Calculated properties

An O atom (bonded to 2 Ga and 1 Zn at 1.81 to 2.00 Å) in low-density non-crystalline InGaZnO4 (mass density 5.24 g/cm³) (quenched, defect-free, sample ID 8) was studied in HSE06 on r²SCAN geometries (remark: such values missed their lab check; a learned potential made the glass), where its ¹⁷O quadrupole coupling constant (C_Q) equals 5.51 MHz.